DFT results

1. Ru2IrSi3 (P4/mmm), (101) surface, 5.6 Å film: HSEsol work function 4.49 eV
2. ZrPd5Ag2 (I4/mmm), (100) surface, 8.1 Å film: EV93 work function 3.86 eV
3. ZrCu₃(0001) (P6₃/mmc), 10.4 Å film: r2SCAN+SOC work function 4.25 eV
4. Mg₆InGa₅(010) (C2/m), 12.9 Å film: r2SCAN+D3(BJ) work function 3.83 eV